| formula | system | method | remark | ΔM_spin of the FM slab upon adsorption [μB per molecule] |
|---|---|---|---|---|
| pristine (111) facet of Ni | ordered monolayer of the amine C4H11N (R-NH2 → RNH2*, R = butyl), surface density 5.5 molecules per nm², 2 in each cell | BEEF-vdW on rev-vdW-DF2 geometries | not checked against measurements; uncertain by about 0.2 μB | -0.2 |